DFT results

Calculations on bis(ethylcyclopentadienyl)ruthenium adsorbed on a full inhibitor layer of butanal (bound by butanal → C4H7O* + ½ H2; 5.9 per nm²), less one molecule per cell, on clean (110) facet of Mo (1.54 nm² cell) with r2SCAN+rVV10 (remark: not checked against measurements) yield a molecular adsorption energy (negative if bound) of -0.70 eV.
With B2GP-PLYP-D3(BJ)//ωB97X-D3(BJ), we obtain for the gas-phase ion-pair formation e⁻ + SiH3(CH2Ph) → SiH3⁻ + CH2Ph⁺ + e⁻ (remark: not checked against measurements) a reaction threshold energy from thermochemistry at 0 K of 9.05 eV.
With RPBE//rev-vdW-DF2, we obtain for the reaction Ru(CF3C(O)CC(CF3)O)(hfac)(CO)2* → Ru(hfac)(CO)2* + CF3C(O)CC(CF3)O* on Ru(0001) (hfac: hexafluoroacetylacetonate) (remark: close to its periodic image, so may depend on the cell's size) an energy barrier for the surface reaction from the adsorbed initial state of 0.72 eV.
With rev-vdW-DF2//r2SCAN+rVV10, we obtain for ZnEt2 adsorbed on hydroxylated hexagonal La2O3(0001), with 10.0 OH per nm² (coverage 0.83 per nm², intact) (remark: not checked against measurements; one of several forms of this termination; the surface is metastable, as it has a lower form) an adsorbate binding energy E_b (more negative = stronger binding) of -0.84 eV.